DFT results

GGA-PBEsol gives CuGaGe (P4/nmm, tetragonal) a volume per atom of 16.2 Å³ per atom. r2SCAN+D3(BJ) predicts that AlGa3Se4F4 (P3m1, trigonal) (on the lattice of AlGa3S4F4) has a lowest zone-centre optic mode frequency (negative when imaginary) of 54.88 cm-1.